Compound  Space group  System  Method  Remark  Maximum zone-center phonon frequency (no LO-TO splitting) [cm-1]
intermetallic Ag10InSn  C2/m, no. 12  +3% biaxial strain parallel to (001), zero out-of-plane strain  PBEsol  without LO-TO splitting  144
GaAl3P3Sb  Cm  -  PBEsol  without LO-TO splitting  420
Cu2ZnI4 (copper zinc iodide)  I-42m, no. 121  -  r2SCAN  without LO-TO splitting  171
Ag2GeS2Te  Cmc21, no. 36  +1.5% shear, axes [010] and [001]  r2SCAN  without LO-TO splitting  393